Computed values

ωB97X-D3(BJ) predicts that the gas-phase oxidative addition Ru(cod)(CO)2 + H2 → RuH2(cod)(CO)2 (cod: 1,5-cyclooctadiene) has a Hirshfeld charge of Ru in the first reactant of 0.24 e, a length of the reacting H–H bond in the second reactant of 0.76 Å and a Mayer bond order (MBO) of the second reactant's reacting H–H bond of 1.00.
ωB97X-D3(BJ) predicts that the gas-phase reaction Ru(tmm)(CO)2 + Si(NH2)(OSiH3)3 → RuH(NHSi(OSiH3)3)(tmm)(CO)2 (second reactant: a molecular model of an amino group on oxide; surface modeled: silicon oxynitride; tmm: trimethylenemethane) has a Hirshfeld charge of Ru in the first reactant of 0.34 e, a length of the reacting H–N bond in the second reactant of 1.01 Å and a BO_Mayer(H–N) of the reacting bond in reactant 2 of 0.93.
ωB97X-D3(BJ) predicts that the gas-phase oxidative addition Ru(C2H5)Cp(CO) + HCl → RuH(C2H5)CpCl(CO) has a Hirshfeld charge of Ru in the first reactant of 0.29 e, a length of the reacting Cl–H bond in the second reactant of 1.28 Å, a BO_Mayer(Cl–H) of the reacting bond in reactant 2 of 0.99 and a Hirshfeld atomic charge q(Cl) in the second reactant of -0.13 e.
ωB97X-D3(BJ) predicts that the gas-phase reaction Ru(C2H5)Cp(CO) + SiH(OSiH3)3 → RuH(Si(OSiH3)3)(C2H5)Cp(CO) (second reactant: a molecular model of a hydride; surface modeled: silica) has a Hirshfeld charge of Ru in the first reactant of 0.29 e, a length of the reacting H–Si bond in the second reactant of 1.47 Å and a BO_Mayer(H–Si) of the reacting bond in reactant 2 of 0.97.
ωB97X-D3(BJ) predicts that the oxidative addition Ru(tmm)(CO)₂(g) + N₂H₄(g) → Ru(NH₂)₂(tmm)(CO)₂(g) (tmm: trimethylenemethane) has a Hirshfeld charge of Ru in the first reactant of 0.34 e, a length of the reacting N–N bond in the second reactant of 1.42 Å, a Mayer bond order (MBO) of the second reactant's reacting N–N bond of 1.08 and a Hirshfeld partial charge on N at the reaction site of the second reactant of -0.23 e.
ωB97X-D3(BJ) predicts that the gas-phase oxidative addition Ru(dmbd)(CO)2 + SiH2Cl2 → RuH(SiHCl2)(dmbd)(CO)2 (dmbd: 2,3-dimethylbutadiene) has a Hirshfeld charge of Ru in the first reactant of 0.30 e, a length of the reacting Si–H bond in the second reactant of 1.47 Å, a BO_Mayer(Si–H) of the reacting bond in reactant 2 of 0.94 and a Hirshfeld atomic charge q(Si) in the second reactant of 0.35 e.
ωB97X-D3(BJ) gives the gas-phase oxidative addition RuCl4 + H2 → RuH2Cl4 (remark: a ground state's spin is unsure) a Hirshfeld charge of Ru in the first reactant of 0.51 e.